Simulation summary

Crystal, Symmetry, System, Theory, Remark, Result
"I–W pair (neutral atoms, isolated)", -, "lowest-lying state found, central collision (b = 0), energy in the centre-of-mass frame", scalar-relativistic r2SCAN, "not checked against measurements; lacks spin-orbit coupling, which matters here", minimum approach distance at an energy of 1 eV 2.041 Å; minimum approach distance at an energy of 3 eV 1.961 Å; minimum approach distance at an energy of 10 eV 1.794 Å; minimum approach distance at an energy of 30 eV 1.566 Å; minimum approach distance at an energy of 100 eV 1.273 Å
Mo(110) with 0.9×10¹⁴ Br/cm² on its terrace, -, "etch step *MoBr2 + *Br → MoBr3(g) (the Mo is an adatom, and takes Br from the terrace), 1.12 nm^2 surface supercell", r2SCAN+rVV10, not checked against measurements; a higher saddle may lie on the way; other bonds change too; the open-shell product is less sure; the saddle may be that of another motion, "overall barrier height with desorption, max(Ej − Ei) for state j after state i 6.57 eV"
amorphous Al₂O₃ surface with an OH density of 7.2 nm⁻², -, "N,N-dimethylaniline adsorbed, in-plane cell area 1.11 nm², pressure of the gas 10 Pa", transition-state theory on r2SCAN+rVV10, not checked against measurements; one patch of a glass that a learned potential made; the slab has a lower form, "log₁₀ of the equilibrium fractional surface coverage of the undissociated molecule at 250 °C, reactions excluded -2.9"
Si-I, -, "Oᵢ–In_Si, charge 0, spin 1/2, about Cs symmetry, nucleus: Si with 4 Si at 2.35 to 2.36 Å, 5.82 Å from the atom with the most spin", PBEsol on HSE06 geometries, -, spin density integrated over the atom's Voronoi cell 0.040 electrons
reaction SnH(CF₃)(g) → Sn(CF₃)(g) + H(g), -, -, r2SCAN-D4//ωB97X-D3(BJ), not checked against measurements, dissociation energy at 0 K 2.53 eV
InCl₃ on hydroxylated β-Ga₂O₃(010) carrying 5.8 on-top and 5.8 bridging OH groups per square nanometre, -, 0.73 intact molecules per nm², r2SCAN+rVV10, "not checked against measurements; counts from the monomer, though the vapour can be largely dimers", binding energy to the surface (negative if bound) -2.73 eV
the reaction AlHF* → AlH* + F* on Ru(0001), -, -, harmonic transition-state theory on optB88-vdW//rev-vdW-DF2, the same calculation in rev-vdW-DF2 missed its lab check on barriers, "log10 of the forward rate coefficient in s⁻¹ at 200 °C -7.6; log10 of the forward rate coefficient in s⁻¹ at 300 °C -4.0; log10 of the forward rate coefficient in s⁻¹ at 400 °C -1.5; log₁₀(k_−1/s⁻¹), reverse step, per site with θ = 1 for each reacting adsorbate, T = 300 °C 11.7"
Mg₂Rh, "I4/mmm, no. 139", cell and coordinates from the r²SCAN meta-GGA, r2SCAN + SOC, -, ballistic conductance per unit area across the (001) plane 0.639 ×10¹⁵ S/m²; ballistic conductance per unit area across the (100) plane 0.558 ×10¹⁵ S/m²; ballistic conductance per unit area across the (110) plane 0.490 ×10¹⁵ S/m²; ballistic conductance per unit area across the (101) plane 0.550 ×10¹⁵ S/m²; ballistic conductance per unit area across the (111) plane 0.510 ×10¹⁵ S/m²
first intermediate on the reaction profile for Si-O bond breaking in water with HF as the etchant (SiO₂ represented by the Si(OH)₃-OSi(OSiH₃)₃ cluster), -, "3 further explicit waters, etchant at 1 mol/L, associative path; at this point: adduct", B3LYP-D4/C-PCM, -, r(Si–O_leaving) 1.660 Å; Si–F bond distance (new bond) 1.720 Å; new bond–leaving group bond angle 92 deg
filled skutterudite Co₄SnSb₁₂, -, cell and coordinates from the r²SCAN meta-GGA, LAK + Boltzmann transport with a constant mean free path, not checked against measurements, "transverse ordinary magnetoresistance Δρ/ρ0 (three-axis mean, B × mean free path = 100 T·nm) 3.8 %; transverse ordinary magnetoresistance Δρ/ρ0 (three-axis mean, B × mean free path = 1000 T·nm) 70 %; orbital contribution to the longitudinal magnetoresistance at Bλ = 100 T nm, averaged over x, y and z 2.0 %; orbital contribution to the longitudinal magnetoresistance at Bλ = 1000 T nm, averaged over x, y and z 22 %"
Ni(Me-amd)2 adsorbed on Ni/Si-terminated NiSi(111), -, "Me-amd: N,N'-dimethylacetamidinate", RPBE//rev-vdW-DF2, the same calculation in rev-vdW-DF2 missed its lab check on binding energies, "adsorption Gibbs free energy ΔG_ads(T, p) at T = 200 °C and p = 10 Pa, harmonic approximation -0.50 eV; adsorption Gibbs free energy ΔG_ads(T, p) at T = 300 °C and p = 10 Pa, harmonic approximation -0.13 eV; adsorption Gibbs free energy ΔG_ads(T, p) at T = 400 °C and p = 10 Pa, harmonic approximation 0.24 eV"
single Ga-for-Cu substitution 1.0 Å under the terminating Al plane of θ-CuAl₂(001), -, -, BEEF-vdW on rescaled rev-vdW-DF2 geometries, the same calculation in rev-vdW-DF2 missed its lab check on pure metals, "energy change on replacing one copper atom with gallium drawn from gaseous GaH₃ less 3/2 H₂, the removed atom going to solid copper -0.88 eV; solute segregation energy (zero at the corresponding site 3.5 Å deep, negative where this site is more stable) -0.37 eV"
zircon-type HfSiO₄, -, "v_O–Si_Hf, charge +2, Cs symmetry, local vibrational mode: the 4th highest of 5, mostly of atoms other than the defect's Si, in a phonon gap", r2SCAN, -, mode kinetic energy fraction on O at 1.89 Å from the defect's Si 0.30; fraction of the mode's kinetic energy on a nearby Si atom (largest contribution among 4 such atoms) 0.20; fraction of the mode's kinetic energy on an O atom 1.83 Å from the defect's Si (largest fraction among 3 such atoms) 0.09; mode kinetic energy fraction on O at 1.83 Å from the defect Si atom (2nd highest value among 3 such neighbors) 0.08; squared amplitude of the normalised mass-weighted eigenvector on a nearby Si atom (2nd largest value among 4 such atoms) 0.07; fraction of the mode's kinetic energy on a nearby Si atom (3rd largest contribution among 4 such atoms) 0.07
carbon-doped oxide (SiCOH) with two CH3 for every three Si (amorphous Si₂₇C₁₈O₄₅H₅₄ model), -, "reaction Si-O + H2O → Si-OH + H-O of one molecule with one Si-O bond, product of attack on a representative 1.61 Å Si–O bond, attacked Si initially coordinated by 4 O, leaving O by 2 Si at 145° to that bond", r2SCAN+rVV10, the glass is a bond-switching model, Bader charge on Si at the site of attack 3.25 e; partial charge (Bader) on the leaving O -1.46 e; Bader charge of the molecule-derived O -1.50 e; Bader charge q(H) of the transferred atom 0.66 e
O vacancy with added N near the amorphous Al₂O₃/amorphous InGaZn₄O₇ interface, -, "in the amorphous Al₂O₃, 0.7 Å away from interface 1", HISS, one site in one model; the glass itself may hold the carrier; the same calculation in HSE06 missed its lab check, "Et − Ev (+1/0), a-InGaZn₄O₇ 0.70 eV; Et − Ev (0/-1), a-InGaZn₄O₇ 2.91 eV"
Ru in place of one Pt atom 2.3 Å below the Pt(111) surface, -, -, BEEF-vdW on rescaled rev-vdW-DF2 geometries, the same calculation in rev-vdW-DF2 missed its lab check on pure metals, "substitution energy E_sub (Ru on the Pt site, elemental solid reference states) 0.06 eV; solute segregation energy (zero at the corresponding site 4.6 Å deep, negative where this site is more stable) 0.01 eV"
clean cubic TaN(100) in a distorted geometry, -, "C atom (in C3H9Si; bonded to 3 H and Si; one of 3 alike) of reacted SiHMe3 (split into C3H9Si (on N) and H (on Ta)), adsorption density 0.65 nm⁻²", PBEsol ΔSCF on r2SCAN+rVV10 geometries, "not checked against measurements; the thin slab distorts; the surface is metastable, as it has a lower form; the slab is probably too thin, so it may be 0.4 eV off; other products may be lower", "core-level C 1s binding-energy shift (relative to C bonded to 3 H and Si in gaseous SiHMe3, after adding the adsorbate-free surface's work function) -1.59 eV"
gaseous YOBr, -, name: bromooxoyttrium, ωB97M-V without VV10//ωB97X-D3(BJ), -, μ_tot 7.29 D
amorphous InGaZnO₄ with a low mass density of 5.24 g cm⁻³, -, "Zn atom (bonded to 3 O; 3.17 Å from the defect) at an O vacancy holding one H (charge +1; as H on metal; the missing O was bonded to 2 Ga and 1 Zn; nearest metals Ga at 1.9 Å, Zn at 2.7 Å, Ga at 3.1 Å, Zn at 3.2 Å and Ga at 3.3 Å)", r2SCAN, "not checked against measurements; a learned potential made the glass; without the cell's charged background, about 0.2 eV higher per unit of positive charge; with the core hole its sign may differ", initial-state contribution to the Zn 1s binding energy shift from the average over Zn atoms in the defect-free film 0.80 eV; initial-state Zn 1s core-level binding energy shift relative to the same atom in the defect-free structure 0.10 eV
amorphous SiO₂ surface with an OH density of 4.1 nm⁻², -, "reaction OH* + OctSH → C8H17S* + H2O (OctSH = 1-octanethiol), in-plane cell area 2.90 nm², pressure of the gas 10 Pa", transition-state theory on optB88-vdW//r2SCAN+rVV10, r2SCAN+rVV10 missed its lab check on sticking probabilities; one patch of a glass that a learned potential made; the slab has a lower form, "Arrhenius Ea of the reaction from the adsorbed state at 250 °C 1.65 eV; common logarithm of the forward reaction rate coefficient (per second, from the adsorbed state) at 250 °C -4.8; log10 of the rate constant of the reverse reaction in s⁻¹ at 250 °C -0.3; log10 of the reactive sticking probability at 250 °C -11.6"
amorphous Si₃N₄ surface with 4.3 NH₂ nm⁻² and 4.3 NH nm⁻², -, "reaction N-H* + Hf(NMe2)4 → N-Hf(NMe2)3* + HNMe2 (Hf(NMe2)4 = tetrakis(dimethylamido)hafnium) at a full inhibitor layer of butyltrihydroxysilane (bound by Si(nBu)(OH)3 + NH2* → SiC4H11O3* + NH3; 3.4 per nm²), less one molecule per cell,, in-plane cell area 1.16 nm², pressure of the gas 10 Pa", transition-state theory on r2SCAN+rVV10, not checked against measurements; an unconfirmed saddle; its edge-sharing tetrahedra may be unusually reactive; one patch of a glass that a learned potential made; the reference layer relaxed to a lower form; the slab has a lower form; with estimated vibrations, "log₁₀ of the Arrhenius prefactor for the surface reaction starting from the adsorbed state, in s⁻¹, at 250 °C 8.6; common logarithm of the forward reaction rate coefficient (per second, from the adsorbed state) at 250 °C -4.3"
Ti on Zn's site near the interface of amorphous HfO2 on amorphous InGaZn4O7, -, 2.0 Å into the amorphous InGaZn4O7 from interface 1, HSE06, one site in one model; shallow levels aren't counted, stable charge state q for any EF in the a-InGaZn₄O₇ gap 2 e
"amorphous multicomponent oxide with In, Ga and Zn cations in a mole ratio of 1:2:1", -, "Ga atom (with a share of the trapped electrons; neighbours O at 1.89, 1.91 and 1.95 Å; nearest metal In at 2.64 Å; 1.43 Å from the defect) at an O vacancy (charge 0; the missing O was bonded to 1 In and 2 Ga; nearest metals Ga at 1.4 Å, In at 1.7 Å, Ga at 2.9 Å, Zn at 3.3 Å and Ga at 3.4 Å)", LAK ΔSCF on r2SCAN geometries, not checked against measurements; a learned potential made the glass, core-electron binding energy shift ΔCEBE of Ga 2p from the Ga mean in the defect-free film -0.51 eV
aqueous [Zn(C2HO4)(H2O)4]⁺, -, "octahedral, singlet, ligand bound by 2 carboxyl O, protonated at carboxyl O; ligand, in any protonation state: oxalate", ωB97M-V/SMD//B3LYP-D4 with no outer waters, -, IAO net charge q(Zn) 1.58 e; intrinsic atomic orbital charge on the oxalate ligand -0.86 e; average IAO charge per water ligand 0.07 e; net atomic charge of the most positive H from IAO population analysis 0.443 e
wurtzite AlN, "P6₃mc, no. 186", "point defect Cᵢ, net magnetization 0 μB (q = +4), 1 μB (q = +3)", HISS + one-dimensional multiphonon theory with HSE06 coupling, "one charge is never the lowest (negative U); the same atoms are lower as another defect; an unsure charge correction; the repulsion is overstated; such values missed their lab check badly, and real capture can be far faster", "hole capture cross-section σp at 300 K via direct multiphonon emission, defect charge q = +3 before capture 2e-23 cm²"
"Si nitride Si-N scission by H₂SO₄ (Si(NH₂)₂F-NHSiH₃ cluster, aqueous phase)", -, associative route in 1 M pre-associated etchant with 3 extra explicit solvent waters, ωB97M-V/SMD//B3LYP-D4, "this method missed its lab check; the change with temperature is unreliable; probably overstates the barrier, as another protonated group would leave first; ωB97M-V's Si-N barriers are far below those from measured etch rates", Gibbs energy of activation at 80 °C taken as the largest increase from the reactants or any preceding minimum 35.7 kJ/mol; base-10 logarithm of the per-bond Eyring rate in s⁻¹ at 80 °C and a pre-associated etchant concentration of 1 mol L⁻¹ 7.6; Gibbs energy of activation at 160 °C taken as the largest increase from the reactants or any preceding minimum 34.6 kJ/mol; base-10 logarithm of the per-bond Eyring rate in s⁻¹ at 160 °C and a pre-associated etchant concentration of 1 mol L⁻¹ 8.8
amorphous In-Ga-Zn oxide (In:Ga:Zn = 2:1:3), -, "O atom (neighbours Zn at 2.01 Å (which has 4 O), In at 2.19 Å (6 O), In at 2.21 Å (6 O), In at 2.23 Å (6 O)), defect-free, quenched sample 1", r2SCAN ΔSCF, not checked against measurements; a learned potential made the glass, core-electron binding energy shift ΔCEBE of O 1s from the O mean in the defect-free film -0.14 eV
reaction SiFCl₂I(g) → SiFCl₂(g) + I(g), -, -, CCSD(T)//ωB97X-D3(BJ), not checked against measurements, dissociation energy at 0 K 3.17 eV
"initially bare GaN(10-10), after adsorbing 2.0 HF per nm²", -, "reaction HF(g) → HF(surface, split or whole), 0.99 nm² cell", r2SCAN+rVV10, not checked against measurements, average reaction energy from zero to this coverage -3.03 eV; interval-averaged reaction energy (coverage from 1.0/nm² to the current coverage) -3.25 eV
adsorbed SF₆ on clean TiN(100), -, "coverage 0.86 per nm², reacted: split into SF2 (unbound) and 4 × F (on Ti), 4 S-F bonds opened", rev-vdW-DF2, the same calculation in r2SCAN+rVV10 missed its lab check, reactive adsorption energy relative to the gas-phase molecule (negative = exothermic) -7.71 eV
non-crystalline In₂O₃, -, "O atom (neighbours In at 2.06 Å (which has 6 O), In at 2.09 Å (5 O), In at 2.09 Å (5 O); 2.43 Å from the defect) at an O vacancy holding two H (charge 0; as two H on metals; the missing O was bonded to 4 In; nearest metals In at 1.8 Å, In at 2.4 Å, In at 2.5 Å, In at 3.1 Å and In at 3.7 Å)", HSE06 ΔSCF on r2SCAN geometries, not checked against measurements; a learned potential made the glass, core-electron binding energy shift ΔCEBE of O 1s from the O mean in the defect-free film -0.16 eV
hydroxylated m-ZrO₂(-111) slab with 4.5 bridge-bonded OH per nm² of surface, -, "O atom (in C6H18N3O3Zr; bonded to 2 O) of the adsorbed product of the step O-Zr(NMe2)3* + O3 → O-Zr(NMe2)2(NMeCH2-OOOH)* (earlier: Zr(NMe2)4 binds at O-H and loses NMe2 as HNMe2), adsorption density 0.75 nm⁻²", r2SCAN on r2SCAN+rVV10 geometries, "the product may have lower forms; less sure, as electrons probably drifted into a level that the hole pulls down", "atoms-in-molecules (AIM) charge on O with the core vacancy present and its charge counted 0.00 e; ΔN_Bader of the adsorbate (core-hole state minus ground state, overestimates charge transfer) 0.24"